LAK with a full core hole on r2SCAN geometries gives an O atom (neighbours Zn at 2.16 Å (which has 4 O), Zn at 2.27 Å (4 O), In at 2.30 Å (5 O), In at 2.35 Å (6 O), In at 2.40 Å (6 O)) in amorphous In-Zn oxide (In:Zn = 1:1) (defect-free, quenched sample 4, 1 eV broadening, energy scale calibrated to ZnO's measured peak) (remark: such values missed their lab check; a learned potential made the glass) an oxygen K-edge XAS onset (0.25 Mb cross-section threshold) of 531.11 eV, an O K-edge XAS intensity-weighted average energy (IWAE, 528–548 eV) of 537.48 eV, a photon energy of the 1st of 2 absorption maxima at the oxygen K edge of 532.7 eV and an O K-edge XAS peak position (peak 2 of 2) of 536.8 eV.
LC-ωPBE-D3(BJ)/SMD//B3LYP-D4 gives the aqueous cleavage of the Si-N bond of Si(OH)2-NH in the ring Si(OH)2NH(SiH2NH) (a cluster model of silicon nitride) by acid hydrolysis with H3O⁺ (3 further explicit waters, etchant at 1 mol/L, associative path) (remark: this method missed its lab check) a Gibbs free energy of association of the separated reactants into the reactant complex at 25 °C of 1.8 kJ mol⁻¹, a relative Gibbs energy of TS1 (Si-O formation, 25 °C, separated reactants taken as zero) of 8.9 kJ mol⁻¹, a free energy of intermediate 1 (adduct) at 25 °C with respect to the separated reactants of -29.4 kJ mol⁻¹, a ΔG of the second intermediate vs. separated reactants (adduct, 25 °C) of -26.1 kJ mol⁻¹ and a Gibbs energy ΔG of the post-reactive complex relative to the reactants at infinite separation (25 °C) of -107.5 kJ mol⁻¹.
r2SCAN gives an extra Pd atom in amorphous W2N (relaxed from the largest voids, mean over sites) (remark: a learned potential made the glass) a Q_B(Pd) at the TS of the lowest-E_a hop of -0.25 e, an atomic volume of Pd from Bader analysis, saddle point of the easiest hop of 16.7 Å^3, a Pd magnetic moment at the saddle point of the easiest hop of 0.0 Bohr magnetons and a nearest-neighbor distance of Pd at the saddle point of the lowest-barrier hop of 2.25 Å.
r2SCAN predicts that the hcp Ru(0001) / C49 ZrSi2(001) junction (stacking from bottom to top, 17:4 coincidence cell, strain ≤ 1.9%, close-packed rows rotated by 11° from one crystal to the next) (remark: an idealized interface) has a Bader charge per area on the lower Ru (positive = electron loss) of -4.0 e/nm² and a Bader-partitioned net charge per unit area of the upper ZrSi2 of 4.0 e/nm².
HSE06 on r2SCAN geometries predicts that an In atom (bonded to 6 O; 3.41 Å from the defect) at an O vacancy holding one H (charge +1; as H on metal; the missing O was bonded to 2 Ga and 1 Zn; nearest metals Ga at 1.9 Å, Zn at 2.4 Å, Ga at 2.9 Å, Ga at 3.0 Å and In at 3.5 Å) in InGaZnO4 in the amorphous state (remark: such values missed their lab check, which had only other elements; a learned potential made the glass) has a ¹¹⁵In NMR quadrupolar coupling parameter C_Q of 135 MHz.
PBE0-D3(BJ)/SMD//B3LYP-D4 gives the aqueous cleavage of the Hf-O bond of Hf(OH)3-OY(OH)2(H2O) (a cluster model of doped or mixed HfO2) by HCl (microsolvated by 3 additional H2O, c(preassociated etchant) = 1 mol/L, entering ligand first adds to the metal center) (remark: this method missed its lab check; includes the metal's uptake of water; the metal may hold too few waters; forms with a further bridge, which can be much lower, were left out) a Gibbs free energy of association of the separated reactants into the reactant complex at 25 °C of -126.3 kJ mol⁻¹, a relative Gibbs energy of TS1 (Hf-Cl formation, 25 °C, separated reactants taken as zero) of -105.6 kJ mol⁻¹, a ΔG(INT) relative to isolated reactants (bond unbroken, new metal-bound group other than H₂O, T = 25 °C) of -132.5 kJ mol⁻¹, a ΔG‡(TS2) with respect to the separated reactants for Hf–O bond scission at 25 °C of -71.2 kJ mol⁻¹ and a Gibbs energy ΔG of the post-reactive complex relative to the reactants at infinite separation (25 °C) of -88.5 kJ mol⁻¹.
r2SCAN predicts that B on O's site in alpha-Ga2O3 (R-3c) has a distance between B and its nearest neighbor O in the +5 charge state of 1.44 Å, a displacement of B from the lattice site in charge state +5 of 2.29 Å, a distance between B and its nearest neighbor O in the +3 charge state of 1.38 Å, a displacement of B from the lattice site in charge state +3 of 2.88 Å, a distance between B and its nearest neighbor O in the +1 charge state of 1.51 Å and a displacement of B from the lattice site in charge state +1 of 2.45 Å.
scalar-relativistic r2SCAN predicts that an isolated pair of neutral Si and Ti atoms (lowest electronic state found, spin-unrestricted) has an excess of α over β electrons at an interatomic distance of 0.15 Å of 2, an excess of α over β electrons at an interatomic distance of 0.2 Å of 2, an excess of α over β electrons at an interatomic distance of 0.25 Å of 2, an excess of α over β electrons at an interatomic distance of 0.35 Å of 2, an excess of α over β electrons at an interatomic distance of 0.4 Å of 2 and an excess of α over β electrons at an interatomic distance of 0.45 Å of 2.
ωB97X-D3(BJ) gives gaseous MoH(OSiH2OSiH2OSiH2OSiH3)Cp2 a dipole moment of 5.73 D.
rev-vdW-DF2 predicts that SiH3SiH2SiH2(ads) on CoSi2(111) with Si termination (remark: this method missed its lab check; a pose with a barely broken bond is lower; some starts fell apart, so it may be short-lived) has a formation energy relative to SiH4(g) and H2(g) of -1.04 eV.
r2SCAN with half a core hole predicts that an O atom (neighbours Zn at 1.97 Å (which has 5 O), In at 2.10 Å (5 O), In at 2.21 Å (5 O), In at 2.48 Å (5 O)) in non-crystalline In–Ga–Zn oxide with [In]:[Ga]:[Zn] = 2:1:1 (defect-free, melt-quenched sample 4, broadened by 1 eV, energy scale aligned to the experimental peak of ZnO) (remark: such values missed their lab check; a learned potential made the glass) has an oxygen K-edge XAS onset (0.25 Mb cross-section threshold) of 530.99 eV, an O K-edge XAS intensity-weighted average energy (IWAE, 528–548 eV) of 538.64 eV, a photon energy of the 1st of 4 absorption maxima at the oxygen K edge of 532.7 eV, an O K-edge XAS peak position (peak 2 of 4) of 535.6 eV, a position of the 3rd of 4 oxygen K-edge X-ray absorption peaks of 539.9 eV and a position of the 4th of 4 absorption peaks at the O K edge of 543.5 eV.
rev-vdW-DF2 predicts that the AlH(N,N′-dimethylacetamidinato) adsorbate on Al/Co-terminated CoAl(110) (Me-amd: N,N'-dimethylacetamidinate) has a net Bader charge of the adsorbate of 0.75 e, a change in work function due to adsorption of one adsorbate per 0.91 nm² of -1.65 eV and a highest unscaled harmonic adsorbate frequency ω_max of 3057 cm-1.
one-shot HSE06 on r2SCAN+rVV10 orbitals and geometries gives a substrate-free ZrO2 film with a thickness of 2 cation layers, cut parallel to the (100) plane of the polar Pca21 crystal (c as the polar axis, uptake of 2 H2O per surface in a 26 Å² cell) (remark: not checked against measurements) an energy with respect to the bulk monoclinic (P21/c) phase and isolated H2O at 0 K of 59.7 meV per cation and a bulk energy of the parent phase with respect to monoclinic P21/c bulk of 62.4 meV per cation.
RPBE + transition-state theory with r2SCAN vibrations gives Rh2Si (Pnma) (stoichiometric crystal) (remark: the same calculation in r2SCAN missed its lab check on diffusion in compounds; a lower path may exist) a local Arrhenius slope at 300 °C, as an activation energy, of the net-transport (not tracer) diffusivity of Si in the a direction of 3.80 eV, a base-10 logarithm of the net-transport diffusion coefficient of silicon along [100], as distinct from its tracer value, in cm²/s at 100 °C of -51.1, a base-10 logarithm of the net-transport diffusion coefficient of silicon along [100], as distinct from its tracer value, in cm²/s at 300 °C of -33.2 and a base-10 logarithm of the net-transport diffusion coefficient of silicon along [100], as distinct from its tracer value, in cm²/s at 400 °C of -28.3.
r2SCAN gives In on Al's site in Al7BN8 (Cm) (an ordered alloy, on the 4b site with 4 N neighbours at a mean 1.90 Å) a Bader charge of the In atom in charge state +2 of 1.57 e, a Bader charge of the In atom in charge state 0 of 1.54 e, a Bader charge of the In atom in charge state -1 of 1.23 e and a Bader charge of the In atom in charge state -2 of 0.71 e.
r2SCAN on r2SCAN+rVV10 geometries predicts that the reaction Si-C + HF → Si-F + H-C of one molecule with one Si-C bond in hydrogenated amorphous silicon carbonitride (a-SiCN:H, 21 at.% H, Si46N32C26H28 cell) (at one 2.03 Å Si–C bond selected for a low transition-state energy, attacked Si coordinated by 2 N and 2 C, leaving C by 4 Si at 112°, 121° and 131° to that bond) (remark: the same calculation in r2SCAN+rVV10 missed its lab check on reaction energies; the glass is a bond-switching model; this glass's gap and easiest reactions may be those of defects) has a ΔE_r with respect to the isolated gas molecule and the empty glass host (exothermic if < 0) of -1.58 eV.